Calculated properties

monoclinic Mn-Pt-Fe-Co compound MnPt<sub>4</sub>Fe<sub>2</sub>Co<sub>3</sub> (space group P2/m) | LDA | calculated band-gap energy: 0.00 eV
monoclinic WMoS<sub>2</sub>Te<sub>2</sub> (space group P2<sub>1</sub>/m), Bi replacing Mo, 1 out of 4 | optB88-vdW | density of electronic states g(E) within roughly 0.4 eV on either side of the Fermi level: 0.380 states/eV per atom
CoNi (space group P-6m2) | LDA | total magnetic moment per atom: 1.13 μ_B/atom [experimental value: Co0.5Ni0.5 (alloy, Fm-3m): saturation moment per atom = 1.14 μB]
Mo4S2Te3Se3 (space group Pm) | r2SCAN+rVV10+SOC | calculated band-gap energy: 0.67 eV
rhombohedral Ta<sub>3</sub>V<sub>3</sub>Si<sub>2</sub> (tantalum vanadium silicide) (space group R32) | PBEsol | longitudinal acoustic velocity (polycrystalline average): 5.315 km s⁻¹ | isotropic aggregate V<sub>S</sub>: 2.624 km s⁻¹ | Debye temperature from elastic constants: 359.6 K
triclinic LiCdBO<sub>3</sub>(110) slab (space group P-1), 4.4 Å thick film | HSE06 | valence band maximum below the vacuum level: 6.42 eV
orthorhombic BaCaCdPAs(100) slab (space group Cmc2<sub>1</sub>), 8.7 Å thick film | HSE06 | calculated direct band gap: 1.353 eV
monoclinic Pb<sub>2</sub>Sn<sub>2</sub>S<sub>2</sub>TeSe (space group C2/m) | PBEsol | cell volume per atom: 27.0 Å^3/atom